compound; functional; shortest W-W distance [Å]
Σ89 (994)[1-10] symmetric tilt grain boundary in bcc W; DFT (r2SCAN); 2.46